First-principles data

Q: What does r2SCAN+rVV10 give for polar orthorhombic (Pca21) HfO2 with Y on 3.12% of the cation sites and V on 3.12% of the cation sites (stress-free, one quasi-random Hf30YVO64 cell, uniform polarization reversal with oxygen crossing the cation planes, through Pbcm)?
A: The mean displacement of the anion sublattice relative to the cation sublattice is 0.725 angstrom and the average dynamical charge per anion along the switching path is -2.05 e.

Task: estimate the HSE06 ΔSCF on r2SCAN geometries result for the Lu-vacancy pair (Lu_{Hf}–V_{O}) in monoclinic HfO₂ (space group P2₁/c) (charge -1, on the O site with 4 Hf at 2.14 to 2.25 Å, atom: O with 2 Hf at 2.00 to 2.08 Å and 1 Lu at 2.16 Å, 2.2 Å from the defect) (remark: such values missed their lab check).
Answer: O 1s core-level shift relative to the same site in the perfect crystal -0.61 eV and O 1s core-level shift with respect to the site-averaged pristine bulk value -0.87 eV

Q: What does r2SCAN molecular dynamics give for the recoil ejection of Ru from the surface of bare Ru(10-10) surface (outermost ruthenium atom, bonded to 8 Ru neighbors in the surface, launched outward along the normal with 8.388 eV, 0.92 nm² surface cell at 0 K, one trajectory)?
A: The pull-back force on Ru at 14.47 fs is 2.61 eV/Å, the pull-back force on Ru at 26.91 fs is 2.99 eV/Å, the pull-back force on Ru at 43.72 fs is 2.91 eV/Å, the pull-back force on Ru at 63.71 fs is 2.60 eV/Å, the pull-back force on Ru at 84.07 fs is 1.97 eV/Å and the pull-back force on Ru at 114.57 fs is 1.20 eV/Å.

Q: What does r2SCAN+rVV10 give for the ligand transfer F* + Ga(CH3)3 → CH3* + GaF(CH3)2, which hands CH3 to a top Sc atom (originally bonded to 5 F) on five-coordinate site of ScF₃(100) (A = 1.62 nm² per surface cell)?
A: The bond length of the newly formed C–Sc bond in the product state is 2.54 angstrom.

Q: What does LAK on r2SCAN geometries give for an O atom (neighbours Ga at 1.84 Å (which has 4 O), Zn at 1.89 Å (4 O), Ga at 1.90 Å (4 O); 2.04 Å from the defect) at an O vacancy (charge +2; the missing O was bonded to 1 Ga and 2 Zn; nearest metals Zn at 1.9 Å, Ga at 2.2 Å, Zn at 2.6 Å, Ga at 3.2 Å and Ga at 3.9 Å) in amorphous Ga-Zn-O with Ga:Zn = 1:2 (remark: such values missed their lab check; a learned potential made the glass; includes a lasting rearrangement of the glass)?
A: The ¹⁷O C_Q is 5.43 MHz and the EFG asymmetry parameter η is 0.81.

Q: What does HSE06-D3(BJ)//r2SCAN+rVV10 with a ωB97M-V cluster correction give for the etch step (*O)2(*SiCl)SiCl + Cl(g) → (*O)2SiCl2 + *SiCl• (Cl• breaking the Si-Si dimer bond; O inserted in two of its back bonds) on Cl-terminated Si(100)-(2×1), one Cl per dimer atom (A = 1.18 nm² per surface cell) (remark: not checked against measurements; without the halogen atom's spin-orbit coupling)?
A: The energy of adsorption before the reaction step (negative if bound) is -0.19 eV.

Q: What does DFT (r2SCAN) give for Cr at the Σ3 (112)[1-10] symmetric tilt grain boundary in fcc Rh (substituting for Rh 1.4 Å from the boundary plane, one solute atom per 0.71 nm²) (remark: this method missed its lab check)?
A: The solute segregation energy, referenced to a substitutional site in bulk Rh (negative values favour segregation) is 0.03 eV.

Q: What does r2SCAN + transition-state theory give for interstitial oxygen in amorphous indium gallium zinc oxide (In:Ga:Zn = 1:1:4) (averaged over sites) (remark: a learned potential made the glass; not checked against measurements; it may sooner change its charge at most sites; a lower hop is often missed)?
A: The log10 Γ for the lowest-barrier hop of the O–O bond onto a different pair of O, Γ in s⁻¹, q = 0, 100 °C is 0.1, the log10 Γ for the lowest-barrier hop of the O–O bond onto a different pair of O, Γ in s⁻¹, q = 0, 250 °C is 3.9 and the log10 Γ for the lowest-barrier hop of the O–O bond onto a different pair of O, Γ in s⁻¹, q = 0, 400 °C is 6.0.